DFT results

When Cu3Ni3Sn2 (space group R3m) (under 3 GPa pressure) is calculated with PBEsol, the N(E) within ~0.2 eV of EF is 0.439 states/eV per atom.

We ran PBE on CoRhRu2 (space group P2/m) (sheared by +3.38% between the [100] and [010] axes) and found that its N(E) within ~0.2 eV of EF is 1.141 states/eV per atom, its mean Fermi speed is 4.576 10⁵ m/s, its strain energy is 8.590 meV atom⁻¹ and its τ_shear is 6.028 GPa.